r2SCAN+rVV10 predicts that tetragonal RuIr2NiAl4 in P4mm, No. 99 has a density of states within about 0.2 eV of the Fermi level of 0.205 states/eV per atom.
r2SCAN predicts that Ba3MgAg2 in P4/mmm has a density of states within about 0.4 eV of the Fermi level of 0.868 states/eV per atom.
r2SCAN+rVV10 gives hexagonal CoGa2Al6(10-10) surface in P-62m, No. 189 (5.9 Å film) a density of states within about 0.2 eV of the Fermi level of 0.459 states/eV per atom.
HSE06 gives orthorhombic Co2Ni2InSnSb2 in Pmm2, No. 25 a formation energy of 0.0 eV/atom.
PET-OMat-S (machine-learned potential) gives hexagonal U2Co3Si(10-10) surface in P6_3/mmc, No. 194 (4.4 Å film) a surface energy of 2.0 J/m2.
PBEsol predicts that orthorhombic LaRu2GeN(100) surface in Cmcm, No. 63 (5.9 Å film) has a surface energy of 1.9 J/m2.
r2SCAN predicts that orthorhombic SrAg2InGa(010) surface in Imm2, No. 44 (4.5 Å film) has a work function of 3.6 eV.
vdW-DF2 gives Ti_Zr in monoclinic ZrTe3 in P2_1/m, No. 11 (1 in 8) a density of states within about 0.4 eV of the Fermi level of 0.314 states/eV per atom.